First-principles data

Q: What does r2SCAN+U give for triclinic NaCrF3?
A: The ρ_calc is 3.45 g cm⁻³ and the energy relative to competing phases is 60 meV/atom.